First-principles data

| Formula | Symmetry | Case | Theory | Specific surface energy [J/m^2] | experiment |
|---|---|---|---|---|---|
| orthorhombic tridymite (silica) | C222₁, no. 20 | (110) surface, 13.2 Å thick film | DFT (PBE) | 1.8 | SiO2 (phase not stated): mean surface energy 0.307 J/m² (silica) |